Computed values

We ran r2SCAN on a (11-20)-oriented MnFe2Ni surface in R-3m (6.1 Å film) and found that its calculated band gap is 0.00 eV.

When a (010)-oriented InGaAl3Sb5 surface in Cm (8.8 Å film) is calculated with BEEF-vdW (remark: doubtful: it includes the strain energy of another functional's geometry), the surface energy is 0.52 J/m2.

When ScVO3 in R3c is calculated with HSE06, the largest spin moment on one atom is 1.855 μB.

We ran r2SCAN+rVV10 on a (110)-oriented PtNi5 surface in P4/mmm (3.6 Å film) and found that its density of states within about 0.2 eV of the Fermi level is 1.296 states/eV per atom, its spin polarisation near the Fermi level is -74.73 % and its largest spin moment on one atom is 0.929 μB.

When the (11-20) surface of NbCuSe2 in P63mc (5.3 Å film) is calculated with BEEF-vdW, the work function is 4.91 eV.

When the (001) surface of KZrF5 in Immm (9.1 Å film) is calculated with r2SCAN-L (remark: doubtful: it includes the strain energy of another functional's geometry), the surface energy is 0.17 J/m2.

When a neutral Sn interstitial in PdSnS in Pca21 (24-atom cell, from the pure elements) is calculated with PBEsol, the defect formation energy is 3.84 eV.

When V3Se2S2 in Cm is calculated with MS-PBEl (remark: doubtful: it includes the strain energy of another functional's geometry), the energy of mixing from V3Se4 and V3S4 in the C2/m structure is -38.78 meV/atom.